First-principles data

Within rev-vdW-DF2, the band of the C-H stretch of CH3 bonded to C (one mode per cell) at the reacting site before the step (O)2Hf(NEtMe)2* + H2O → (O)2Hf(NEtMe)(OH)* + HNEtMe (earlier: Hf(NEtMe)4 binds at O-H and loses NEtMe as HNEtMe, then the grafted group loses NEtMe as HNEtMe to another O-H) on amorphous SiO2 with 4.1 OH/nm² (1.5 nm² supercell) (remark: such values missed their lab check in r2SCAN+rVV10; one small patch, and a learned potential made the glass) is found to have a ν̃_harm of 2994 cm^-1.